{"formula": "beta-silicon nitride", "case": "initialized in the P63 phase", "xc": "PBE+D3(BJ)", "total energy with respect to the P63/m structure [meV atom⁻¹]": 0.00}